Compound; Space group; Case; Functional; Remark; Result; measured
KSbN2O8; R-3, No. 148; biaxial ε∥ = -1.5%, (0001) plane; PBE+D3(BJ); -; calculated smallest valence-to-conduction band gap at the same k-point 2.351 eV; -
RbBiF4; R-3m, No. 166; cell parameters taken from KBiF4; r2SCAN meta-GGA; -; wavenumber of the lowest-lying optical phonon at the Brillouin zone centre (negative if imaginary) 47.06 cm-1; -
InAl2NAs2; I-4m2, No. 119; -; DFT (PBE); -; formation enthalpy -0.33 eV/atom; -
Hf2ZrSnS8; I-42m, No. 121; -; HSE06@PBE; -; calculated energy band gap 1.94 eV; -
HfZrSiGeTe8; -; atomically thin sheet, uniaxial strain of +2% parallel to the shortest primitive vector; DFT (PBE); -; CBM effective mass 0.37 m_e; -
iron monoselenide (FeSe); -; atomically thin sheet, uniaxial strain of +2% parallel to the shortest primitive vector; MACE-MPA-0 (machine-learned potential); -; wavenumber of the lowest-lying optical phonon at the Brillouin zone centre (negative if imaginary) 105.3 cm-1; -
gallium monotelluride (GaTe); -; atomically thin sheet, in-plane strain: -0.75%, biaxial; PET-OMat-S (machine-learned potential); without LO-TO splitting; highest phonon wavenumber at q = 0 (without LO–TO splitting) 271 cm-1; -
Mo6Cu7; R-3m, No. 166; biaxial ε∥ = +3%, (0001) plane; DFT (PBEsol); -; perpendicular strain ε⊥ along the (0001) normal -2.136 %; -
Cd4S3Te; P3m1, No. 156; biaxial ε∥ = -1.2%, (0001) plane; r2SCAN meta-GGA; -; wavenumber of the lowest-lying optical phonon at the Brillouin zone centre (negative if imaginary) 23.53 cm-1; -
Mg3Cd2O5; I4/mmm; -1.2% biaxial strain in the (100) plane; PET-OMAD-S (machine-learned potential); -; cell volume per atom 11.0 Å^3/atom; -
cubic GeTe; Fm-3m; -; DFT-LDA; -; calculated smallest valence-to-conduction band gap at the same k-point 0.178 eV; -
Rb2Au2I5Cl; Cm; -2% biaxial strain in the (100) plane; r2SCAN meta-GGA; -; "cell parameter a 13.54 Å; lattice constant b 7.874 Å; unit-cell parameter c 8.456 Å; ρ_calc 5.308 g cm⁻³; mean NN distance 2.768 Å; minimum first-shell distance around Cl 2.347 Å"; -
AlGa2N3; Cc, No. 9; -1.5% uniaxial deformation along [100], cell otherwise fixed; PET-OMat-S (machine-learned potential); -; "strain energy 2.890 meV atom⁻¹; axial stress under uniaxial loading (tensile positive) -5.476 GPa"; -
plumbous oxide (PbO); -; atomically thin sheet, uniaxial strain εyy = +3%, y in-plane and ⊥ shortest lattice vector; HSE06 hybrid DFT; -; electron affinity χ 1.77 eV; -
Ti4MoN5; R-3m, No. 166; biaxial ε∥ = -2%, (0001) plane; DFT (PBE); -; avg. in-plane stress (+ = tension) -10.66 GPa; -
indium metal (In); I4/mmm, No. 139; 1 GPa; WC; -; "basal-plane resistivity scaling figure of merit (ρ0λ) 6.600 10⁻¹⁶ Ω m²; ρ × λ parallel to the c axis 7.430 10⁻¹⁶ Ω m²"; -
InBAsP; Pmn2_1, No. 31; biaxial ε∥ = -0.8%, (001) plane; PET-OMAD-S+D3(BJ) (machine-learned potential); -; cell volume per atom 17.9 Å^3/atom; -
BeZnSTe; Cm; +1.6% biaxial strain in the (001) plane, other dimensions held; DFT (PBEsol); doubtful; CBM effective mass 0.42 m_e; -
zinc silicon nitride (ZnSiN2); P3m1, No. 156; -; DFT (PBEsol); -; cell volume per atom 10.5 Å^3/atom; -
ZrSSe; -; atomically thin sheet; DFT (PBE); -; calculated smallest valence-to-conduction band gap at the same k-point 1.259 eV; -
RuCrCN; P6_3mc, No. 186; 5 GPa; r2SCAN meta-GGA; -; "cell parameter a 2.784 Å; unit-cell parameter c 10.75 Å; ρ_calc 8.243 g cm⁻³; mean NN distance 1.988 Å; minimum first-shell distance around C 2.050 Å; longest C–X distance (X = first-shell neighbor) 2.122 Å"; -
zincblende aluminium arsenide; F-43m, No. 216; biaxial ε∥ = -3%, (001) plane; HSE06@PBE; -; calculated smallest valence-to-conduction band gap at the same k-point 2.948 eV; unstrained AlAs (zincblende, F-43m): smallest direct gap 3.14 eV (300 K, transmission)
Li2Sr3V4O13; I4/mmm, No. 139; -; PBE+U; -; "cell parameter a 3.859 Å; unit-cell parameter c 33.10 Å"; -
Cd2Si2Sb3I3; Cm; -; rev-vdW-DF2; -; formation enthalpy -0.14 eV/atom; -
Mn2Ti4Si2Ge3; Ibam, No. 72; -; DFT (PBE); -; "cell parameter a 7.524 Å; lattice constant b 17.55 Å; unit-cell parameter c 5.177 Å"; -
SiGe; P3m1, No. 156; under uniaxial strain of +0.75% in the [0001] direction; Tersoff (force field); -; "strain energy 0.619 meV atom⁻¹; axial stress under uniaxial loading (tensile positive) 1.225 GPa"; -
TbCo2Ni3; Cmmm, No. 65; biaxial ε∥ = +1%, (100) plane; DFT (PBEsol); -; net spin moment 1.62 μ_B/atom; -
Zn3SeTe2; C2/m, No. 12; -; PET-MAD-S 1.6 (machine-learned potential); -; wavenumber of the lowest-lying optical phonon at the Brillouin zone centre (negative if imaginary) -73.19 cm-1; -
In3SbP2; I-4m2, No. 119; biaxial ε∥ = -1.5%, (110) plane; PET-OMat-S (machine-learned potential); -; cell volume per atom 29.2 Å^3/atom; -
TaWSSe3; P3m1, No. 156; under uniaxial strain of -2% in the [11-20] direction; r2SCAN meta-GGA; -; DOS near EF (about ±0.2 eV) 0.420 states/eV per atom; -
CsYHgSe3; Cmcm, No. 63; biaxial ε∥ = +1%, (001) plane; DFT-LDA; -; "orientationally averaged effective hole mass (harmonic average) 0.373 m_e; strain energy 1.229 meV atom⁻¹; avg. in-plane stress (+ = tension) 0.659 GPa"; -
HgZn2Sn; F-43m, No. 216; -; r2SCAN meta-GGA; -; "DOS near EF (about ±0.2 eV) 0.362 states/eV per atom; mean Fermi velocity ⟨vF⟩ 11.79 10⁵ m/s"; -